Simulation summary

According to r2SCAN, the recoil ejection of SiF from the surface of F-substituted H:Si(100)-(2×1) (6.8 F/nm² replacing H, originally one H per dimer atom) (kick along the outward normal to the group SiF as a whole, which has 3 Si-Si bonds to the surface and whose Si lies 1.51 Å below the highest atom, 1.18 nm² cell at 0 K) has a mean length of its Si-Si bonds to the surface (before the kick) of 2.37 Å, a Si-F bond length within the group (before the kick) of 1.61 Å and a summed Bader atomic charges of the moiety before the momentum kick of -0.03 e.